Calculated properties

Task: estimate the RPBE//rev-vdW-DF2 result for the reaction Ir(acac)(CO)2* + O* → Ir(acac)(CO)* + CO2* on Ir(100) (acac: acetylacetonate) (remark: this method puts whole depositions too far uphill).
Answer: reaction energy with each species adsorbed separately 0.42 eV

Task: estimate the rev-vdW-DF2 result for Al(C2H5)(dmap)* → Al(C2H5)* + dmap* on the Al-terminated NiAl(100) surface (dmap: 1-dimethylamino-2-propoxide) (remark: this method puts whole depositions too far uphill).
Answer: reaction energy with each species adsorbed separately -0.33 eV

Q: What does RPBE//rev-vdW-DF2 give for Al(N(CH3)2)3(ads) + ZrCl4(ads) → Al(N(CH3)2)3Cl(ads) + ZrCl3(ads) on Al-terminated D0₂₃-ZrAl3(110) (remark: this method puts whole depositions too far uphill)?
A: The reaction energy with each species adsorbed separately is 0.96 eV.

Q: What does r2SCAN+rVV10//rev-vdW-DF2 give for the surface reaction SiF3I_ads → SiF3_ads + I_ads on CoSi2(110), Co/Si termination (remark: not checked against measurements)?
A: The reaction energy with each species adsorbed separately is -1.42 eV.